We ran HSE06 on r²SCAN geometries on an O atom (bonded to 2 In and 2 Zn at 1.91 to 2.25 Å) in a-InGaZnO₄ obtained at a quenching rate of 270 K ps⁻¹ (non-defective cell, melt-quench realization 1) (remark: such values missed their lab check; a learned potential made the glass) and found that its C_Q(¹⁷O) is 1.88 MHz. When (2,4-dimethylpentadienyl)(ethylcyclopentadienyl)ruthenium adsorbed on a full inhibitor layer of (dimethylamino)trimethylsilane (bound by SiMe3(NMe2) + H* → SiC3H9* + C2H7N; 2.8 per nm²), less one molecule per cell, on amorphous SiO₂ surface with an OH density of 4.1 nm⁻² (1.45 nm² supercell) is calculated with ωB97M-V//r²SCAN+rVV10 (remark: not checked against measurements; one patch of a glass that a learned potential made; the slab has a lower form), the ΔE_ads for the molecularly adsorbed state (negative = stable) is -0.91 eV.